Simulation summary

* InSb (space group Cmcm), -1% biaxial strain in the (010) plane: DFT (PBEsol) density of states within about 0.4 eV of the Fermi energy 0.378 states/eV per atom, E_strain 1.962 meV per atom, avg. in-plane stress (+ = tension) -0.898 GPa
* TaTiW2Si4C8 (space group Cm): r2SCAN meta-GGA density of states within about 0.4 eV of the Fermi energy 0.314 states/eV per atom
* trigonal Pt4SSe6Te (space group P3m1): HSE06+D3(BJ) (remark: doubtful: it relaxed to a cell whose proportions differ from the given one's by over 8%) density of states within about 0.4 eV of the Fermi energy 0.203 states/eV per atom
* orthorhombic Ta-Co-Ti compound TaCo6Ti5 (space group Cmmm): DFT (PBEsol) density of states within about 0.4 eV of the Fermi energy 1.222 states/eV per atom, spin polarization near the Fermi level 6.68 %, maximum local spin moment 0.728 μ_B